Computed values

[PET-OMat-S (machine-learned potential)] LaCeBr6 (space group P-6), +2% strain along [11-20], no Poisson relaxation: strain energy Es = 1.238 meV per atom, uniaxial normal stress (compression negative) = 0.587 GPa
[PET-OMat-S (machine-learned potential)] ordered Ta0.75Nb0.25C (space group C2/m), [010] axis strained uniaxially by +1.6%: strain energy Es = 3.664 meV per atom, uniaxial normal stress (compression negative) = 6.337 GPa
[PBE+U+D3(BJ)-ATM] MgZnO2 (space group R-3m), -2.25% uniaxial strain along [0001]: strain energy Es = 4.227 meV per atom, uniaxial normal stress (compression negative) = -6.118 GPa
[PET-OMAD-S (machine-learned potential)] ordered Si0.5Ge0.5 (space group I-4m2), biaxially strained by -2.4% in the (001) plane, cell otherwise fixed: strain energy Es = 14.25 meV per atom, mean in-plane stress (negative in compression) = -4.721 GPa
[GFN1-xTB (tight binding)] zincblende aluminum arsenide, (110) biaxial strain, ε = +0.8%: strain energy Es = 0.982 meV per atom, mean in-plane stress (negative in compression) = 0.931 GPa
[rigid-ion Morse (force field)] Si2GeO6 (space group C2), +2.4% biaxial strain in the (001) plane: strain energy Es = 3.475 meV per atom, mean in-plane stress (negative in compression) = 1.631 GPa
[MACE-MPA-0 (machine-learned potential)] PtCu5Sn6 (space group C2/m), (001) biaxial strain, ε = +2%: strain energy Es = 5.242 meV per atom, mean in-plane stress (negative in compression) = 2.070 GPa
[MACE-MPA-0 (machine-learned potential)] TiNbRu2 (space group P4/mmm), (001) biaxial strain, ε = -1%: strain energy Es = 1.151 meV per atom, mean in-plane stress (negative in compression) = -1.218 GPa
[r²SCAN] Nb2TiWO8 (space group Cm), [001] axis strained uniaxially by +1.5% (remark: doubtful): strain energy Es = -10.93 meV per atom
[PET-MAD-S 1.6 (machine-learned potential)] B2CS (space group R3m), -2.4% biaxial strain in the (11-20) plane: strain energy Es = 14.59 meV per atom, mean in-plane stress (negative in compression) = -11.38 GPa
[PBE] PbCd2F6 (space group I4/mmm), (001) biaxial strain, ε = -1.5%: strain energy Es = 3.572 meV per atom, mean in-plane stress (negative in compression) = -2.283 GPa
[PET-MAD-S 1.6 (machine-learned potential)] HfZr2TiO8 (space group Pm), +1.2% uniaxial strain along [100]: strain energy Es = 0.319 meV per atom, uniaxial normal stress (compression negative) = 0.458 GPa